DFT results

PBEsol run on tetragonal copper dialuminide (I4/mcm, #140), random distribution of Re on the Cu sublattice, concentration 36% on the copper sublattice, 11.9 per 100 sites overall (remark: not fully relaxed) finished: root-mean-square displacement of atoms from their ideal lattice positions = 0.13 angstrom, max. principal strain vs. ideal crystal of equal volume, any cell, ±2 % points = 1.9 %
PBEsol run on PtAl2 (Fm-3m), antisite disorder, long-range order parameter 0.00, where 1 is ordered and 0 random (remark: the lattice partly rebuilt itself on relaxing; a cell changed shape, which a film might not allow) finished: root-mean-square displacement of atoms from their ideal lattice positions = 1.42 angstrom, max. principal strain vs. ideal crystal of equal volume, any cell, ±2 % points = 9.0 %
PBEsol run on cubic elemental rhodium (Fm-3m, #225), random distribution of S on the Rh sublattice, concentration of 12.0 per 100 host sites (remark: many defects may have changed form on relaxing; not fully relaxed) finished: root-mean-square displacement of atoms from their ideal lattice positions = 0.29 angstrom, max. principal strain vs. ideal crystal of equal volume, any cell, ±2 % points = 0.7 %
PBEsol run on cubic nickel monoaluminide (Pm-3m, #221), random distribution of Ta on the Al sublattice, 6% Al-site defects, equivalent to 2.8 in every 100 lattice sites, spins initialized ferromagnetically finished: root-mean-square displacement of atoms from their ideal lattice positions = 0.03 angstrom, max. principal strain vs. ideal crystal of equal volume, any cell, ±2 % points = 0.4 %